Calculated properties

HSE06 ΔSCF on r2SCAN+rVV10 geometries predicts that a surface O atom (bonded to 2 Zn, and to Al of the adsorbate; 1.6 Å below the adsorbate-free surface's top heavy atom) beside reacted AlCl3 (split into AlCl2 (on F and O) and Cl (on Zn)) on fluorinated wurtzite-phase ZnO(10$\bar{1}$0) carrying 11.9 F/nm² (surface coverage 0.75 nm⁻²) (remark: its lab check passed, but had no case like this; the surface is metastable, as it has a lower form; other products may be lower) has an O 1s core ionization energy (relative to the vacuum level of the surface with no adsorbate, calibrated using one experimental peak) of 537.67 eV and an oxygen 1s core-electron binding energy shift (ΔCEBE) from the same level in the substrate of 0.43 eV.